## unpassivated tetragonal W2N(001) slab with the β-Mo2N structure, ordered monolayer of the thiol C12H26S (R-SH → RS* + ½ H2, R = dodecyl), packing density 3.64 molecules/nm², 2 per supercell
rev-vdW-DF2 results
remark: this kind of calculation missed its lab check; such tilts were far too large
average angle between the molecular tails and the surface normal: 52.5 deg

## bare Ag(111), ordered monolayer of the phosphonic acid C6H2F5O3P (R-PO(OH)2 → RPO3H* + ½ H2, R = pentafluorophenyl), 3.97 molecules per nm², 2 per cell
rev-vdW-DF2 results
remark: this kind of calculation missed its lab check; such tilts were far too large
average angle between the molecular tails and the surface normal: 8.5 deg

## bare Cu(100), ordered monolayer of the amine C6H7N (R-NH2 → RNH2*, R = phenyl), 3.94 molecules per nm², 2 per cell
rev-vdW-DF2 results
remark: this kind of calculation missed its lab check; such tilts were far too large; not every molecule is bonded to the surface
average angle between the molecular tails and the surface normal: 52 deg

## (111) face of bare platinum, ordered monolayer of the sulfonic acid C6H6O3S (R-SO3H → RSO3* + ½ H2, R = phenyl), packing density 4.28 molecules/nm², 2 per supercell
rev-vdW-DF2 results
remark: this kind of calculation missed its lab check; such tilts were far too large; includes a rearrangement of the surface
average angle between the molecular tails and the surface normal: 0.0 deg

## bare β-Ga2O3(010), ordered monolayer of the thiol C18H38S (R-SH → RS* + H*, R = octadecyl, H* on a surface anion), 2.91 molecules per nm², 2 per cell
rev-vdW-DF2 results
remark: this kind of calculation missed its lab check; such tilts were far too large
average angle between the molecular tails and the surface normal: 59 deg

## (111) face of bare rhodium, ordered monolayer of the thiol C11H25NS (R-SH → RS* + ½ H2, R = 11-aminoundecyl), packing density 4.6 molecules/nm², 2 per supercell
rev-vdW-DF2 results
remark: this kind of calculation missed its lab check; such tilts were far too large
average angle between the molecular tails and the surface normal: 39 deg

## adsorbate-free ZrN(100), ordered monolayer of the carboxylic acid C5H10O2 (R-COOH → RCOO* + ½ H2, R = butyl), packing density 3.82 molecules/nm², 2 per supercell
rev-vdW-DF2 results
remark: this kind of calculation missed its lab check; such tilts were far too large
average angle between the molecular tails and the surface normal: 58 deg

## (0001) face of bare ruthenium, ordered monolayer of the thiol C6HF5S (R-SH → RS* + ½ H2, R = pentafluorophenyl), packing density 3.17 molecules/nm², 2 per supercell
rev-vdW-DF2 results
remark: this kind of calculation missed its lab check; such tilts were far too large; a ring has leant over, and binds through its carbons
average angle between the molecular tails and the surface normal: 43 deg